Simulation summary

[revPBE] PbO [No. 131] (remark: doubtful): electronic density of states near the Fermi level (within about 0.2 eV) = 0.379 states/eV per atom, mean Fermi speed = 2.532 10⁵ m/s
[PET-MAD-S 1.6 (machine-learned potential)] Cu5Nb [No. 182]: formation energy = 0.15 eV/atom
[PET-OMat-S (machine-learned potential)] AlBiLa2O6 [No. 123] (remark: without LO-TO splitting): maximum zone-center phonon frequency (no LO-TO splitting) = 773 cm-1
[optB86b-vdW] AlVO3 [No. 148], -1.5% biaxial strain parallel to (0001) (remark: doubtful: the average over energy may be far from the value at the Fermi level itself, and can even change the other way): electronic density of states near the Fermi level (within about 0.2 eV) = 0.490 states/eV per atom
[r2SCAN] ordered Hf0.25Zr0.75C [No. 221], +2.4% biaxial strain parallel to (110): atomic volume = 13.4 Å³/atom
[MACE-MPA-0 (machine-learned potential)] HfSiC2 [No. 156] (remark: doubtful: it relaxed to a cell whose proportions differ from the given one's by over 8%): atomic volume = 13.0 Å³/atom
[PBEsol] NiPdPt2Fe2 [No. 8], +1.2% uniaxial strain parallel to [100]: magnetic moment per atom = 1.24 μB per atom
[PBE] Zn2HgBeTe4 [No. 121]: atomic volume = 30.3 Å³/atom
[r2SCAN] Co4Mn3BaO12 [No. 204]: magnetic moment per atom = 0.95 μB per atom
[PBE+D3(BJ)] ordered MoReS2.5Se1.5 [No. 8], +3.6% biaxial strain parallel to (100), zero out-of-plane strain (remark: doubtful): electronic density of states near the Fermi level (within about 0.4 eV) = 0.527 states/eV per atom
[MEAM (force field)] CoFeMn [No. 156], +1.6% uniaxial strain parallel to [11-20]: E(ε) − E(0) = 1.413 meV per atom, uniaxial stress (+ tensile, − compressive) = 2.358 GPa
[r²SCAN0] alpha-Mg3Sb2: calculated E_g = 1.53 eV; vs experiment: band gap 0.82 eV (α, 298 K)